Calculated properties

formula & space group & case & theory & remark & work function [eV] \\
\hline
(10-10) Hf2TlC surface & P63/mmc, hexagonal & 11.5 Å film & HSE06 hybrid DFT & - & 3.53 \\
AgAuPdSn & F-43m & (110) surface, 9.2 Å film & BEEF-vdW & - & 4.63 \\
Hf3V2S10 & C2/m, monoclinic & two-dimensional (2D) nanosheet, 1 layer & rVV10 & - & 6.17 \\
Y6AsN2S2 & C2/m & (110) surface, 15.9 Å film & HSE06 hybrid DFT & - & 2.80 \\
LaYIrGa & - & slab cut parallel to the (010) plane, about 10 Å thick (on the ordered crystal's own axes), with Al for the outermost Ga & r2SCAN meta-GGA & - & 2.98 \\
(110) Ti2NbCN2 surface & I4mm, tetragonal & 6.4 Å film & WC & - & 3.00 \\
(0001) TiCo3 surface & R-3m, rhombohedral & 18.4 Å film & BEEF-vdW & doubtful & 4.80 \\
LiYCu2P2 & P-3m1 & (10-10) surface, 6.8 Å film & BEEF-vdW & - & 4.66 \\
Ta2Co3Sn & P63/mmc & (10-10) surface, 8.6 Å film & r2SCAN+rVV10 & - & 4.59 \\
(001) Hf2NbC3 surface & I4/mmm, tetragonal & 6.8 Å film & r2SCAN meta-GGA & - & 3.45 \\
SbSe2 & P-3m1, trigonal & two-dimensional (2D) nanosheet, 2 layers & HSE06+D3(BJ) & - & 5.45 \\
(010) Zr2CoS4 surface & Cm, monoclinic & 7.2 Å film & DFT (PBEsol) & - & 4.53 \\
(110) In3Te surface & P4/mmm, tetragonal & 11.1 Å film & HSE03 & - & 4.09 \\
(001) Ti3Nb2C4 surface & C2/m, monoclinic & 6.5 Å film & N12 & - & 3.08 \\
(110) NbNi2Al3 surface & P4/mmm, tetragonal & 4.0 Å film & WC & - & 4.23 \\
PtAu3 & - & slab cut parallel to the (110) plane, about 8 Å thick ({100} on the underlying cubic axes), with Fe for the outermost Au & DFT (PBEsol) & - & 4.58 \\